Computed values

Task: estimate the r2SCAN meta-GGA result for ordered Hf0.5Zr0.5O2 (space group No. 7) (under biaxial strain of +0.5% in the (010) plane).
Answer: longest Zr bond length in the first coordination shell 2.273 Å and perpendicular strain ε⊥ along the (010) normal -0.436 %

Q: What does PBE+D3(BJ) give for Mo3S8Zr (space group No. 25) (under biaxial strain of -2.4% in the (010) plane)?
A: The longest Zr bond length in the first coordination shell is 2.529 Å and the perpendicular strain ε⊥ along the (010) normal is 0.882 %.

Q: What does DFT (PBEsol) give for Ge2Zr (space group No. 63)?
A: The longest Zr bond length in the first coordination shell is 3.096 Å.

Q: What does DFT (PBE) give for Zr4CN3 (space group Cmmm)?
A: The longest Zr bond length in the first coordination shell is 2.331 Å.

Task: estimate the DFT (PBEsol) result for HfN3TiZr (space group No. 44).
Answer: longest Zr bond length in the first coordination shell 2.282 Å

Q: What does DFT (PBEsol) give for ordered Hf0.25Zr0.25Ti0.5O2 (space group No. 6) (+2% [001] uniaxial strain)?
A: The longest Zr bond length in the first coordination shell is 2.132 Å and the strain averaged over the two transverse directions is -0.843 %.

Q: What does DFT (PBE) give for ordered Zr0.25Ti0.75O2 (space group No. 21) (under biaxial strain of -1.5% in the (010) plane)?
A: The longest Zr bond length in the first coordination shell is 2.144 Å and the perpendicular strain ε⊥ along the (010) normal is 2.232 %.

Q: What does DFT (PBE) give for Ag2BaTe4Zr (space group No. 35)?
A: The longest Zr bond length in the first coordination shell is 2.765 Å.

Q: What does DFT (PBE) give for ordered BaZr0.5Ti0.5Se3 (space group No. 25) (at 6 GPa)?
A: The longest Zr bond length in the first coordination shell is 2.603 Å and the volume strain εV is -8.625 %.

Q: What does DFT (PBE) give for monoclinic O2Zr (space group No. 14) (under biaxial strain of +1.6% in the (100) plane)?
A: The longest Zr bond length in the first coordination shell is 2.361 Å and the perpendicular strain ε⊥ along the (100) normal is -1.173 %.

Task: estimate the r2SCAN meta-GGA result for O6Pb2SnZr (space group No. 25) (+0.75% [100] uniaxial strain).
Answer: longest Zr bond length in the first coordination shell 2.157 Å and strain averaged over the two transverse directions -0.192 %

Task: estimate the r2SCAN meta-GGA result for ordered Hf0.6Zr0.2Ti0.2N (space group No. 44) (under biaxial strain of +1.5% in the (001) plane).
Answer: longest Zr bond length in the first coordination shell 2.311 Å and perpendicular strain ε⊥ along the (001) normal -1.002 %

Task: estimate the DFT (PBEsol) result for Ge2NiZr (space group No. 31) (under biaxial strain of -1% in the (010) plane).
Answer: longest Zr bond length in the first coordination shell 3.167 Å and perpendicular strain ε⊥ along the (010) normal 1.096 %

Task: estimate the DFT (PBEsol) result for Zr2SiGeO8 (space group Pmmm) (-1% biaxial strain in the (010) plane).
Answer: longest Zr bond length in the first coordination shell 2.085 Å and perpendicular strain ε⊥ along the (010) normal 0.331 %

Q: What does DFT (PBE) give for Zr2CrSi6 (space group C222)?
A: The longest Zr bond length in the first coordination shell is 3.324 Å.

Task: estimate the DFT (PBEsol) result for Hf3ZrCN3 (space group Pmm2) (-3% biaxial strain in the (001) plane).
Answer: longest Zr bond length in the first coordination shell 2.308 Å and perpendicular strain ε⊥ along the (001) normal 2.066 %